Q: What does r²SCAN give for rhombohedral Sc₃ZrIr₃ [R3̄] (spin-restricted)?
A: The volume is 17.4 Å³ per atom.

Task: estimate the r²SCAN result for monoclinic MnNiSi₂ [P2₁].
Answer: largest atomic moment 1.70 μB, magnetisation 0.00 T, size of the spin polarisation at Fermi level 0.00 % and lead of parallel spins over the best other order -29.1 meV per magnetic atom

Q: What does r²SCAN give for FeCo2Sn3 [Pmma]?
A: The largest atomic moment is 2.66 μB, the magnetisation is 0.00 T and the size of the spin polarisation at Fermi level is 0.00 %.

Q: What does r²SCAN give for MnGa4O8 [C2/m]?
A: The density is 5.44 g/cm³, the energy above competing phases is 8 meV/atom and the cohesive energy is 4.93 eV/atom.